Q: What does HSE06 give for Al on Ga's site next to Li on Ga's site in β-Ga2O3 (space group C2/m) (charge +1, spin 3/2, on the Ga site with 4 O at a mean 1.84 Å and the Ga site with 6 O at a mean 2.00 Å, about C1 symmetry, nucleus: Ga with 4 O at 1.82 to 1.89 Å, 3.64 Å from the atom with the most spin) (remark: the ground state is unsure; the sign means little, as η is near 1)?
A: The ⁶⁹Ga quadrupole coupling constant is 23.8 MHz and the EFG asymmetry parameter η is 0.99.

Q: What does PBEsol on HSE06 geometries give for F on N's site next to Mn on Ga's site in wurtzite GaN (space group P63mc) (charge +1, spin 5/2, about Cs symmetry, nucleus: Ga with 4 N at 1.92 to 1.96 Å, 3.12 Å from the atom with the most spin, mean of 2 alike)?
A: The ⁶⁹Ga quadrupole coupling constant is -6.11 MHz and the local spin population from Voronoi analysis is 0.011 electrons.